When the band of the antisymmetric Si-Cl stretch of Cl bonded to Si (mixed with the skeletal bend at Si bonded to three Cl and O; 3 modes per cell) at the reacting site after the step Hf-O-H* + SiCl4 → Hf-O-SiCl3* + HCl (earlier: HfCl4 binds at O-H and loses Cl as HCl, then H2O replaces the grafted group's Cl with OH, releasing HCl (three times)) on (101) surface of α-cristobalite SiO2 with 4.9 Q³ silanols/nm² (1.6 nm² cell) is calculated with r2SCAN+rVV10 (remark: such values missed their lab check in r2SCAN+rVV10; the product may have lower forms), the intensity-weighted ⟨ν̃_harm⟩ is 609 cm⁻¹ and the harmonic wavenumber after deuteration (H → D) is 568 cm⁻¹.

When the band of the Si-H stretch of SiH bonded to three Si (2 modes per cell) beside the reacting site before the step AsH3(g) → AsH2* + H* (at two bonded surface atoms (bare Ge and bare Ge)) on (110)-oriented silicon with hydrogen surface termination outside the reaction site (1.3 nm² cell) is calculated with PBEsol, the intensity-weighted ⟨ν̃_harm⟩ is 2078 cm⁻¹.